DFT results

HSE06 predicts that Pd2InSb [P-6m2] has a calculated bandgap energy of 0.00 eV. HSE06 predicts that CrPd3Te8 [C2/m] has a calculated bandgap energy of 0.00 eV. r2SCAN gives Sr3Au2Sn [P4/mmm] a calculated bandgap energy of 0.00 eV. GW (G0W0@r²SCAN) gives normal spinel dimagnesium titanate [Fd-3m] a calculated bandgap energy of 7.42 eV.